Simulation summary

At the r²SCAN level, an In atom (bonded to 5 O; 3.72 Å from the defect) at interstitial H (charge -1; as H on metal; nearest metals Zn at 1.6 Å, Zn at 1.8 Å, Ga at 2.8 Å, Ga at 3.0 Å and In at 3.1 Å) in amorphous InGaZnO4 (cooled at 3 K/ps) (remark: such values missed their lab check, which had only other elements; a learned potential made the glass; usually not the lowest form at this charge) shows a ¹¹⁵In quadrupolar coupling constant C_Q of 420 MHz and an EFG asymmetry parameter η of 0.24.